Simulation summary

When GeZr2O6 [Cm] is calculated with r2SCAN+D3(BJ)-ATM, the relative permittivity ε_r (electronic contribution, averaged over directions) is 4.303 and the long-wavelength refractive index n_∞ averaged over polarisation directions is 2.074.
We ran HSE06 on TaZnGaGe [I-4m2] and found that its volume is 15.7 Å³/atom.
We ran vdW-DF3-opt1 on ScNi4In [Cmmm] and found that its volume is 14.1 Å³/atom.
When SnPS3 [R-3] is calculated with r2SCAN+rVV10 (remark: without LO-TO splitting), the highest optical phonon frequency at Γ is 560 cm⁻¹.
We ran OFR2 on Nb3Ru [Fm-3m] (at 15 GPa) and found that its density of electronic states g(E) within roughly 0.2 eV on either side of the Fermi level is 0.516 states/eV per atom and its ⟨v_F⟩ is 5.800 10⁵ m/s.
We ran r2SCAN on Ba4N2FCl [R-3m] and found that its hole effective mass (harmonic mean over directions) is 2.711 mₑ.
When CdSiN2 [I-42d] (ε_biax = -1.2% in the (001) plane) is calculated with PET-MAD-S 1.6+D3(BJ) (machine-learned potential), the energy relative to the unstrained structure is 2.528 meV per atom and the mean biaxial stress (tension positive) is -2.935 GPa.
When SrNi2F6 [P-31m] is calculated with r2SCAN (remark: without LO-TO splitting), the highest optical phonon frequency at Γ is 466 cm⁻¹.